Computed values

1. an isolated pair of neutral Al and Cr atoms, lowest electronic state found, relative to the separate atoms: scalar-relativistic ωB97M-V (remark: not checked against measurements) interaction energy at a separation of 1 Å 64.65 eV, interaction energy at a separation of 1.1 Å 40.68 eV, interaction energy at a separation of 1.2 Å 26.29 eV, interaction energy at a separation of 1.3 Å 17.42 eV, interaction energy at a separation of 1.4 Å 11.69 eV, interaction energy at a separation of 1.5 Å 7.963 eV
2. reaction CoH(PF3)4(g) + 1/2 Si2Cl6(g) + H2(g) → CoSi(s) + 4 PF3(g) + 3 HCl(g): rev-vdW-DF2 (remark: this method missed its lab check, putting depositions too far uphill) reaction energy from total electronic energies 3.07 eV, ΔG at 200 °C with each gas at 1 bar -0.56 eV, ΔG at 300 °C with each gas at 1 bar -1.25 eV, ΔG at 400 °C with each gas at 1 bar -1.93 eV